{"compound": "amorphous HfO2 with 6.7 F per nm²", "system": "Cl atom (bonded to Ta, and to Hf of the surface; one of 2 alike) of intact adsorbed TaCl5, coverage 0.84 per nm²", "method": "r2SCAN+rVV10", "remark": "one small patch, and a learned potential made the glass; the surface is metastable, as it has a lower form", "bond length Cl-Ta [Å]": 2.45, "bond length Cl-Hf (to the surface) [Å]": 2.74, "height above the adsorbate-free surface's top heavy atom [Å]": -0.8}